Calculated properties

We ran GGA-PBEsol on PdAuAg2Si6 (P2) and found that its volume is 16 Å³ per atom.
We ran SevenNet-l3i5 (machine-learned potential) on Mg3SnSi2O8 (C2/m) and found that its bulk modulus is 76 GPa.
We ran DFT-LDA on carbon diselenide (P42/mnm) and found that its volume is 26 Å³ per atom.
We ran PET-OMat-S (machine-learned potential) on Ag2Zn3Tl3 (R32) and found that its formation energy is 0.2 eV per atom.